DFT (r2SCAN) run on CaRu2O6 (P-31m) finished: average spin moment ms per Ru site including the moments it induces = 2.51 μ_B
DFT (r2SCAN) run on CrWN2 (Amm2, #38) finished: K/G = 2.20, speed of sound (longitudinal) = 6.42 km/s, shear sound velocity = 3.42 km/s, average sound velocity = 3.82 km/s, Debye characteristic temperature = 524 K, theoretical minimum κL = 1.6 W/m·K